Simulation summary

| Formula | Symmetry | Case | Method | Remark | Calculated energy gap [eV] | measured |
|---|---|---|---|---|---|---|
| silver tantalate (AgTaO3) | R-3c | - | r2SCAN+D3(BJ)-ATM | - | 2.30 | - |
| bismuth oxysulfide (Bi2O2S) | C2/c | - | PBE0 | - | 2.68 | - |
| BaMg2P2 | I4/mmm | - | sX-LDA | - | 0.94 | - |
| Hf2N2S | P-3m1 | +2.25% uniaxial strain along [0001], other dimensions held | PBE0 | - | 2.43 | - |
| aluminum nitride (AlN) | Fm-3m | -3% biaxial strain in the (110) plane, other dimensions held | DFT-HSE06 | - | 5.78 | unstrained AlN (hexagonal): band gap 6.2 eV (300 K, direct) |
| Au2AgAl | Cmmm | on the lattice of Au2AgZn | HSE03+SOC | - | 0.00 | - |
| LaY2In3 | P4/mmm | - | DFT-HSE06 | - | 0.00 | - |
| Hf2Ti2O | P4/mmm | - | BEEF-vdW | - | 0.00 | - |
| GaPd2Cu | Fm-3m | - | DFT-HSE06 | - | 0.00 | - |
| In6Te3Se2S | P1 | - | HSE06+D3(BJ) | doubtful: it relaxed to a cell whose proportions differ from the given one's by over 8% | 1.34 | - |
| K2Pb2S3 | C2/m | - | DFT (LDA) | - | 0.88 | - |
| ScGa2AlN4 | Cmmm | - | DFT-PBEsol | - | 0.38 | - |
| Li4Sr3Ge2N6 | C2/m | - | DD-r2SCANH | - | 4.12 | - |
| Cd3AlGa2Sb3Te3 | Cm | - | rSCAN | - | 0.59 | - |
| SiTeS | Ima2 | - | DD-r2SCANH | - | 2.35 | - |
| Mg2HfTiN4 | P2/m | +1.5% uniaxial strain along [001], other dimensions held | DFT-HSE06 | - | 1.65 | - |
| RhCu5 | P4/mmm | - | HSEsol | - | 0.00 | - |
| ThOsH6 | R-3m | +3% biaxial strain in the (10-10) plane, other dimensions held | HSE12 | - | 3.53 | - |
| CsNaCdTe2 | I-4m2 | - | BLYP | - | 1.04 | - |
| BeHg2ZnTe4 | R3m | - | B3PW91 | - | 1.10 | - |
| W3Mo | Cmcm | - | BLYP | - | 0.00 | - |
| TaRh | Pmma | on the lattice of MoRh | WC | - | 0.00 | unstrained TaRh (phase not stated): band gap 0 eV (a metal, no gap) |
| CdGa2HfO6 | P-3m1 | - | rVV10 | - | 0.95 | - |
| CsLaCdTe3 | Cmcm | - | DFT-HSE06 | - | 2.48 | - |
| CaAgP | P63/mmc | - | DFT-HSE06 | - | 0.85 | - |
| BaAgI2Br | C2 | - | HISS | - | 4.36 | - |
| YAl2Ga2N5 | R3m | on the lattice of ScAl2Ga2N5 | DD-r2SCANH | - | 3.88 | - |
| Cd5HgS4Se2 | P3m1 | - | DFT (LDA) | - | 0.23 | - |
| Sn6STe5 | P-3m1 | on the lattice of Pb6STe5 | DFT-HSE06 | - | 0.35 | - |
| MgMn2O8 | P-3m1 | - | rVV10 | - | 1.49 | - |
| AgHg2GaSe4 | I-42m | - | TPSSh | - | 0.35 | - |
| MnBiSbO6 | P312 | - | DFT-HSE06 | doubtful | 1.37 | - |